| Formula | Case | Method | Remark | Quadrupole coupling C_Q of ¹⁷O [MHz] |
|---|---|---|---|---|
| underdense amorphous InGaZnO4 of density 5.24 g/cm³ | O atom (bonded to 3 In; 3.46 Å from the defect) at interstitial H (charge -1; as a hydroxyl; nearest metals Zn at 2.5 Å, In at 2.5 Å, In at 2.6 Å, Zn at 2.6 Å and In at 3.6 Å) | LAK on r2SCAN geometries | such values missed their lab check; a learned potential made the glass; metals trap two of the electrons, and in HSE06 such forms are almost never as stable as charge +1; includes a lasting rearrangement of the glass | 5.23 |